Calculated properties

With WC, we obtain for bismuth ruthenium aluminum oxide (Bi2RuAlO6) [R-3, rhombohedral] a net spin moment of 0.10 μB per atom.
With LDA (VWN), we obtain for intermetallic Co2NiCu [I4/mmm, tetragonal] a net spin moment of 0.93 μB per atom.
Calculations on strontium manganese iron oxide (Sr2MnFeO6) [P4/mmm, tetragonal] with DFT (PBEsol) yield a net spin moment of 0.66 μB per atom.
With DFT (PBE), we obtain for manganese zinc telluride (MnZnTe2) [P-3m1, trigonal] (remark: not the ground state) a net spin moment of 1.20 μB per atom.